Calculated properties

formula; space group; case; functional; result
SnGeO2; Cmc21; at 2 gigapascals; rev-vdW-DF2; "longest distance from Sn to its first shell of neighbours 2.439 Å; change in volume -6.002 %"
SnSi4C2Ge3; Cm; -2% uniaxial strain along [001]; PBE; "longest distance from Sn to its first shell of neighbours 2.246 Å; mean transverse strain 0.400 %"
Sn5Ge5Si6; Cm; +1.5% biaxial strain in the (001) plane; PBEsol; "longest distance from Sn to its first shell of neighbours 2.771 Å; strain normal to the (001) plane -1.129 %"
SnGe5; C2/m; (001) biaxial strain, ε = +0.5%; PBE; "longest distance from Sn to its first shell of neighbours 2.684 Å; strain normal to the (001) plane -0.321 %"